First-principles data

Crystal; System; Functional; Remark; (+2/0) charge transition level above the VBM of amorphous ZrO2 [eV]; E_C − E_t (+2/0, a-ZrO2) [eV]; (+2/0) charge transition level above the VBM of amorphous Al2O3 [eV]; E_C − E_t (+2/0, a-Al2O3) [eV]
oxygen vacancy (V_O) close to the interface between amorphous ZrO2 and amorphous Al2O3; 3-coordinated site (all Al) in amorphous Al2O3, 3.1 Å away from interface 2; DFT-HSE06; "one site in one model; the defect moves or rebonds away from this site; not converged with the cell's size; a lower structure may be missing; this method missed its lab check"; 4.24; 0.82; 3.95; 1.49